Simulation summary

Al1 O3 Ti1 [Pnma], +4.5% biaxial strain in the (001) plane | BEEF-vdW | calculated E$_{gap}$: 0.0 eV